DFT results

We ran r2SCAN meta-GGA on AuAg3La4Si4 (No. 44) and found that its crystal density is 6.973 g/cc, its average nearest-neighbor distance is 2.800 angstrom, its a is 4.449 angstrom, its cell parameter along the b axis is 16.52 angstrom, its length of lattice vector c is 7.704 angstrom and its average distance d_avg from Au to the 3 nearest atoms is 2.556 angstrom.